{"formula": "BaAgHgGa3", "sg": "P63/mmc", "xc": "r²SCAN", "cell volume per atom [Å³ per atom]": 22.6}
{"formula": "ordered Pb2SnSTe1.5Se0.5", "sg": "Cm", "xc": "SevenNet-l3i5 (machine-learned potential)", "cell volume per atom [Å³ per atom]": 30.8}
{"formula": "InRhF6", "sg": "C2/m", "xc": "HSE06+D3", "cell volume per atom [Å³ per atom]": 13.6}
{"formula": "LuTlPo2", "sg": "R-3m", "xc": "HSE06", "cell volume per atom [Å³ per atom]": 36.3}
{"formula": "Ag2AlBSe4", "sg": "I-4", "xc": "MACE-MPA-0 (machine-learned potential)", "cell volume per atom [Å³ per atom]": 22.5}
{"formula": "ordered HfS0.2Se1.6Te0.2", "sg": "Cm", "xc": "r2SCAN+D3(BJ)", "cell volume per atom [Å³ per atom]": 25.7}
{"formula": "Cs2PdTe2", "sg": "Immm", "xc": "r2SCAN+rVV10", "cell volume per atom [Å³ per atom]": 37.8}
{"formula": "ordered Sr0.25Ca0.75Se", "sg": "Imma", "xc": "r²SCAN", "cell volume per atom [Å³ per atom]": 27.5}